Simulation summary

According to MACE-MPA-0 (machine-learned potential), Zr3PtPdNiAl3 [P-62c] has a shear modulus (Hill average) of 41.12 GPa, a Young's modulus (Hill average) of 111.9 GPa, a highest zone-centre vibration of the computed cell of 316.4 cm⁻¹, an energy relative to the P-6 order of 0.009 meV/atom, a Poisson's ratio (Hill average) of 0.361 and a longitudinal speed of sound in a polycrystal of 4.975 km/s.